DFT results

## Zr5Si3Bi (P63/mcm)
r2SCAN results
mean interband ε2 from 800 to 2500 nm: 35

## K2Bi2SeS3 (P1)
r2SCAN+rVV10 results
distance to the next valence band: 0.20 eV

## Mg2Co5AlB2 (P4/mbm)
r2SCAN results
states at the Fermi level: 0.40 per eV per atom

## Mg3In4Bi5 (C2/m)
r2SCAN+rVV10 results
mean Bader charge (Mg): 1.46 e
mean Bader charge (In): 0.11 e
mean Bader charge (Bi): -0.96 e

## RbIrF5 (C2/c)
r2SCAN results
energy of formation: -2.15 eV/atom

## imiterite Ag2HgS2
r2SCAN results
mean electron mass: 0.19 m_e

## La2Pd6As (R-3m)
r2SCAN results
electrons per atom (filled shells, As 4s): 1.5
band centre from the Fermi level (filled shells, As 4s): -12.18 eV
electrons per atom (filled shells, As 4p): 3.6
band centre from the Fermi level (filled shells, As 4p): -4.30 eV

## Ta5Tc4Os (P4/mmm)
r2SCAN results
calculated band gap: 0.00 eV

## KAgCu2Cl4 (I222)
r2SCAN+rVV10 shifted to the HSE06 gap results
refractive index at long wavelengths: 1.85
electronic permittivity: 3.43
refractive index at 589 nm: 1.89
birefringence at long wavelengths: 0.050
birefringence at 589 nm: 0.045
Abbe number: 27

## Y2Pd4Ga3Ge (P-4m2)
r2SCAN results
absorption of a small sphere in water (400 to 700 nm): 25 μm²/μm³
absorption of a small sphere in water (700 to 1350 nm): 4.7 μm²/μm³

## CaCu6Al5 (Fddd)
r2SCAN results
field gradient Vzz (Ca): 1.53 ×10²¹ V/m²
field gradient's asymmetry (Ca): 0.31
quadrupole coupling size (Ca): 1.51 MHz
highest NQR line (Ca): 0.321 MHz

## K2Na3TlBr6 (C2/m)
HSE06 results
calculated band gap: 4.35 eV

## Ti4Co5Zn (P4/mmm)
r2SCAN results
states at the Fermi level per eV per atom of its element (Ti 3d): 0.64
states at the Fermi level per eV per atom of its element (Co 3d): 0.25
states at the Fermi level per eV per atom of its element (Zn 3d): 0.015

## Sr2NiZn2P3 (P63/mmc)
r2SCAN results
remark: metallic, and in good metals electrons carry most of the heat
bulk over shear modulus: 1.61
longitudinal sound speed: 5.41 km/s
transverse sound speed: 3.15 km/s
mean sound speed: 3.50 km/s
Debye temperature: 382 K
minimum lattice thermal conductivity: 0.88 W/(m K)

## Y5Ge2B8 (P4/mbm)
r2SCAN results
elastic constant (C11): 315 GPa
elastic constant (C12): 66.9 GPa
elastic constant (C13): 49.9 GPa
elastic constant (C33): 204 GPa
elastic constant (C44): 93.0 GPa
elastic constant (C66): 114 GPa

## Ta3Fe8In (P3m1)
r2SCAN results
states at the Fermi level per eV per atom of its element (Ta 5d): 0.82
states at the Fermi level per eV per atom of its element (Fe 3d): 0.55
states at the Fermi level per eV per atom of its element (In 5s): 0.015
states at the Fermi level per eV per atom of its element (In 5p): 0.22